First-principles data

PBE+D3 predicts that orthorhombic ZnGeN₂ in Pna2₁, orthorhombic (remark: doubtful: it includes the strain energy of another functional's geometry) has a formation energy from the elements of -0.4 eV/atom.

DFT (PBEsol) predicts that the (112̄0) surface plane of rhombohedral Ti₂CN in R3̄m, rhombohedral (film 9.0 angstroms in thickness) has a γ_surf of 3.5 J/m^2.